First-principles data

## IrLa5Ge2 (Pnma)
DFT-r2SCAN results
average QTAIM atomic volume of La: 25.6 Å³
average QTAIM atomic volume of Ir: 34.2 Å³
average QTAIM atomic volume of Ge: 36.0 Å³